DFT results

Calculations on Si-site Cu (CuSi) in zincblende silicon carbide (3C polytype, charge -1, spin 1, about C3v symmetry, nucleus: Si with 4 C at 1.82 to 1.90 Å, 3.03 Å from the atom with the most spin, mean of 3 alike) with PBEsol on HSE06 geometries (remark: the isotropic part lacks core polarization) yield a ²⁹Si isotropic hf coupling (Axx + Ayy + Azz)/3 of -4.44 MHz and a ²⁹Si dipolar hyperfine coupling T (A∥ = a_iso + 2T) of -0.73 MHz.